First-principles data

r2SCAN+rVV10 predicts that RuTl2NaCl6 (Fm-3m) has a magnetization M of 0.1 μB per atom.

r2SCAN+rVV10 gives ErK3Cl6 (P2_1/c) a ΔE_f of -2.5 eV/atom.

r²SCAN gives In3Pt4Sr2Ge (P-4m2) an ω_p of 4.26 eV, an RMS Fermi velocity of 6.18 ×10⁵ m/s, a λ × ρ_0 of 17.4 ×10⁻¹⁶ Ω m², an ω_p,min of 2.76 eV, a largest intraband plasma frequency of 4.84 eV and a ρλ product along the best axis of 13.7 ×10⁻¹⁶ Ω m².

r²SCAN predicts that LaRhIn3 (Pnma) has a number of electrons in occupied 5s states per In atom of 1.1, an In 5s-band center vs. E_F (occupied states) of -5.66 eV, a number of electrons in occupied 5p states per In atom of 2.0 and an In 5p-band center vs. E_F (occupied states) of -2.78 eV.

r²SCAN gives Cu2EuLiF8 (I422) a magnetization M of 0.7 μB per atom.

r²SCAN gives Zn3Ru2La4 (C2/m) a nearest-neighbour Ru–Zn distance of 2.59 Å and a nearest-neighbour La–Ru distance of 2.61 Å.

HSE06 gives EuSrBr4 (P2/m) a calculated energy band gap of 3.4 eV.

r2SCAN+U predicts that Mo2CoSb2O10 (C2/c) has a number of electrons in occupied 5p states per Sb atom of 1.5, an antimony 5p band centre (filled states only, valence band top at zero) of -3.26 eV, a number of electrons in occupied 2p states per O atom of 4.9 and an oxygen 2p band centre (filled states only, valence band top at zero) of -3.08 eV.

r2SCAN+rVV10 predicts that In2ZnSeS3 (P1) has an effective electron mass at 9° to the [11−1] direction of 0.19 m₀, an effective electron mass at 4° to the [1−10] direction of 0.20 m₀ and an electron effective mass m_e* at 18° from the (001) normal of 0.23 m₀.

r2SCAN+rVV10 predicts that HfUS4 (Imma) has a N(E_F) with SOC of 0.27 per eV per atom.

r²SCAN gives In2PtNiBa (P4/nmm) an imaginary dielectric function ε_2 (interband only) at 3 eV of 7.9 and an imaginary dielectric function ε_2 (interband only) at 5 eV of 4.4.

r²SCAN predicts that CoNi9Rh2 (P4/mmm) has a magnetic moment at the Co site of 2.05 μB and a magnetic moment at the Rh site of 0.82 μB.